## CaCd3C4O12 (space group P-1)
r2SCAN results
remark: doubtful: the cell and its end members may not have kept one structure
energy relative to the composition-weighted average of CaCO3 and CdCO3 in their Pnma forms: -0.800 meV per atom